compound, case, functional, remark, result
amorphous indium gallium zinc oxide with an atomic ratio of In:Ga:Zn = 2:3:1, "In atom (bonded to 6 O; to 5 O without the defect; 3.83 Å from the defect) at an O vacancy (charge +2; the missing O was bonded to 1 In and 2 Ga; nearest metals In at 2.0 Å, Ga at 2.3 Å, Ga at 2.5 Å, Ga at 3.5 Å and Ga at 3.7 Å)", DFT-r2SCAN, "such values missed their lab check, which had only other elements; a learned potential made the glass; includes a lasting rearrangement of the glass", C_Q(¹¹⁵In) -221 MHz; quadrupolar asymmetry 0.75
amorphous ternary oxide containing indium and gallium in a mole ratio of 2 to 1, "In atom (bonded to 6 O; 3.03 Å from the defect) at interstitial H (charge -1; as a hydroxyl; nearest metals In at 2.6 Å, In at 2.6 Å, Ga at 2.8 Å, Ga at 2.9 Å and In at 2.9 Å)", DFT-r2SCAN, "such values missed their lab check, which had only other elements; a learned potential made the glass; it may ionize in a larger cell; metals trap two of the electrons, and in HSE06 such forms are almost never as stable as charge +1; includes a lasting rearrangement of the glass", C_Q(¹¹⁵In) 267 MHz; quadrupolar asymmetry 0.58
amorphous ternary oxide containing indium and zinc in a mole ratio of 5 to 1, "In atom (bonded to 5 O at 2.07 to 2.24 Å), defect-free quenched configuration #4", HSE06 on r2SCAN geometries, "such values missed their lab check, which had only other elements; a learned potential made the glass", C_Q(¹¹⁵In) -225 MHz
amorphous In₂O₃, "In atom (bonded to 6 O at 2.09 to 2.53 Å), defect-free quenched configuration #6", HSE06 on r2SCAN geometries, "such values missed their lab check, which had only other elements; a learned potential made the glass", C_Q(¹¹⁵In) 344 MHz
amorphous In-Ga oxide (In:Ga = 1:2), "In atom (bonded to 5 O; 3.61 Å from the defect) at an O vacancy holding one H (charge +1; as H on metal; the missing O was bonded to 2 Ga; nearest metals Ga at 1.8 Å, Ga at 2.0 Å, Ga at 2.7 Å, In at 3.3 Å and In at 3.6 Å)", HSE06 on r2SCAN geometries, "such values missed their lab check, which had only other elements; a learned potential made the glass", C_Q(¹¹⁵In) -253 MHz
amorphous ternary oxide containing indium and zinc in a mole ratio of 1 to 3, "In atom (with a share of the trapped electrons; neighbours O at 2.12, 2.17, 2.27 and 2.31 Å; nearest metal Zn at 2.85 Å; 1.68 Å from the defect) at an O vacancy (charge 0; the missing O was bonded to 1 In and 3 Zn; nearest metals In at 1.7 Å, Zn at 1.8 Å, Zn at 2.1 Å, Zn at 2.5 Å and In at 3.3 Å)", DFT-r2SCAN, "such values missed their lab check, which had only other elements; a learned potential made the glass; it may ionize in a larger cell; the sign means little, as η is near 1", C_Q(¹¹⁵In) -219 MHz; quadrupolar asymmetry 0.94
amorphous indium gallium zinc oxide with an atomic ratio of In:Ga:Zn = 10:1:1, "In atom (with a share of the trapped electrons; neighbours O at 2.13, 2.19, 2.30, 2.35 and 2.58 Å; nearest metal In at 3.20 Å; 2.01 Å from the defect) at an O vacancy (charge 0; the missing O was bonded to 4 In; nearest metals In at 1.8 Å, In at 2.0 Å, In at 2.4 Å, In at 2.7 Å and In at 3.9 Å)", HSE06 on r2SCAN geometries, "such values missed their lab check, which had only other elements; a learned potential made the glass", C_Q(¹¹⁵In) 151 MHz; quadrupolar asymmetry 0.44
amorphous In-Zn oxide (In:Zn = 2:1), "In atom (bonded to 4 O; 3.17 Å from the defect) at an O vacancy holding two H (charge 0; as two H on metals; the missing O was bonded to 4 In; nearest metals In at 1.9 Å, In at 2.1 Å, In at 2.4 Å, In at 2.6 Å and In at 3.4 Å)", HSE06 on r2SCAN geometries, "such values missed their lab check, which had only other elements; a learned potential made the glass; the sign means little, as η is near 1", C_Q(¹¹⁵In) 276 MHz
amorphous ternary oxide containing indium and zinc in a mole ratio of 1 to 2, "In atom (bonded to 6 O at 2.00 to 2.48 Å), defect-free quenched configuration #6", HSE06 on r2SCAN geometries, "such values missed their lab check, which had only other elements; a learned potential made the glass", C_Q(¹¹⁵In) -359 MHz
amorphous ternary oxide containing indium and gallium in a mole ratio of 1 to 1, "In atom (bonded to 6 O; 2.82 Å from the defect) at interstitial H (charge +1; as a hydroxyl; nearest metals In at 2.5 Å, Ga at 2.7 Å, In at 2.7 Å, In at 2.8 Å and Ga at 2.9 Å)", LAK on r2SCAN geometries, "such values missed their lab check, which had only other elements; a learned potential made the glass", C_Q(¹¹⁵In) 136 MHz
amorphous ternary oxide containing indium and gallium in a mole ratio of 3 to 1, "In atom (bonded to 6 O; 3.41 Å from the defect) at an O vacancy with one H 3.7 Å away (charge -1; as H on metal; the missing O was bonded to 2 In and 1 Ga; the metals nearest to the vacant site are In at 2.0 Å, In at 2.0 Å, In at 3.4 Å, In at 3.4 Å and In at 3.5 Å)", HSE06 on r2SCAN geometries, "such values missed their lab check, which had only other elements; a learned potential made the glass; metals trap two of the electrons, and in HSE06 such forms are almost never as stable as charge +1", C_Q(¹¹⁵In) 332 MHz
amorphous In-Zn oxide (In:Zn = 1:1), "In atom (bonded to 6 O; 3.66 Å from the defect) at an O vacancy holding one H (charge -1; as H on metal; the missing O was bonded to 1 In and 2 Zn; nearest metals Zn at 1.7 Å, In at 1.9 Å, Zn at 2.0 Å, Zn at 3.1 Å and Zn at 3.4 Å)", LAK on r2SCAN geometries, "such values missed their lab check, which had only other elements; a learned potential made the glass; it may ionize in a larger cell; metals trap two of the electrons, and in HSE06 such forms are almost never as stable as charge +1", C_Q(¹¹⁵In) -215 MHz